First-principles data

According to r²SCAN with half a core hole, an O atom (neighbours Ga at 1.83 Å (which has 4 O), Zn at 1.94 Å (4 O), In at 2.10 Å (5 O); 3.05 Å from the defect) at an O vacancy (charge +2; the missing O was bonded to 1 In, 2 Ga and 1 Zn; nearest metals Ga at 2.1 Å, Ga at 2.2 Å, In at 2.7 Å, Ga at 3.0 Å and Zn at 3.1 Å) in amorphous In-Ga-Zn oxide (In:Ga:Zn = 2:1:1) (remark: such values missed their lab check; a learned potential made the glass; includes a lasting rearrangement of the glass) has an O K-edge absorption onset shift relative to the same atom without the defect of -0.13 eV and a defect-induced shift of the same atom's O K-edge absorption centroid of 0.03 eV.
At the r2SCAN level, C at the Ru(0001)/β-Si3N4(0001) coincidence interface (minimum-energy site, areal solute density 1/1.58 nm⁻², commensurate 25:3 surface cells, θ = 30°, ε(Si3N4) = 2.6%, 2.6%) (remark: an idealized interface, with no sites tried inside the Si3N4) shows a shortest C-N distance from the solute of 1.38 Å, a Bader charge of the C solute of -0.06 e and a volume of the Voronoi polyhedron around the C solute of 10.2 Å^3.
According to ωB97X-D3(BJ), the transition structure for gas-phase silyl-group transfer between AlCl3 and SiH4 to form Al(SiH3)Cl2 and HCl (along the singlet reaction coordinate) has a distance between the Al and Cl atoms of the bond being broken of 2.35 Å, a MBO(Al–Cl) for the breaking bond of 0.62, a distance between the H and Si atoms of the bond being broken of 2.07 Å, a MBO(H–Si) for the breaking bond of 0.22, a forming Al–Si bond length of 2.51 Å and a Mayer bond order of the forming Al-Si bond of 0.70.
According to transition-state theory on HSE06-D3(BJ)//r²SCAN+rVV10 with a ωB97M-V cluster correction, the reaction H2(g) + Br* → H* + HBr(g) (exchange with a surface group; the two bonds swap partners) at a surface Si atom on bromine-passivated silicon (111) surface (1.15 nm² slab cell) (remark: not checked against measurements; a higher saddle may lie on the way) has a log10 of the reaction rate per free site in s⁻¹ from the gas at 1 Torr and 400 °C of -14.6, a log10 of the reaction rate per free site in s⁻¹ from the gas at 1 Torr and 600 °C of -10.3, a log10 of the reaction rate per free site in s⁻¹ from the gas at 1 Torr and 800 °C of -7.6 and a log10 of the reaction rate per free site in s⁻¹ from the gas at 1 Torr and 1000 °C of -5.8.
According to PBEsol (partly with r²SCAN force constants) + T-matrix and Boltzmann transport, Pt substituting for Ga (PtGa) in wurtzite GaN [P6_3mc] (charge state 0, 3 unpaired spins, defect concentration 1e20 cm⁻³, isotropic average) (remark: the same calculation in r2SCAN missed its lab check; leaves out scattering by the defect's spin or reorientation) has a lattice thermal conductivity at 300 K with defect scattering from the mass difference only of 105 W m⁻¹ K⁻¹ and a lattice thermal conductivity κL at 300 K including only the force-constant perturbation of the defect of 126 W m⁻¹ K⁻¹.
At the rev-vdW-DF2 level, the reaction cyclo[CH(O)CHCH2CH2CHCH]* → cyclo[CH(O)CHCH2CHCHCH]* + H* on Ir(111) (remark: not checked against measurements) shows a ΔE_rxn (species adsorbed separately) of -0.71 eV.
At the rev-vdW-DF2 on r²SCAN+rVV10 geometries level, one Ga atom on free-standing monolayer h-BN with a single N vacancy (remark: not checked against measurements) shows an Ea for penetration of the sheet from above, from the landing site of 3.50 eV and a through-layer migration barrier for an atom landing on the lower face, relative to its landing site of 3.51 eV.
At the HSE06 level, Nb on Mo's site in free-standing monolayer MoSi2N4 (remark: such sites, shapes and spins missed their lab check) shows a total spin moment, charge state +1 of 0.0 Bohr magnetons, a dNN(Nb–N), q = +1 of 2.10 Å, a Bader (QTAIM) charge of the Nb atom, q = +1 of 2.12 e, a total spin moment, charge state 0 of 1 Bohr magnetons, a dNN(Nb–N), q = 0 of 2.10 Å and a Bader (QTAIM) charge of the Nb atom, q = 0 of 2.11 e.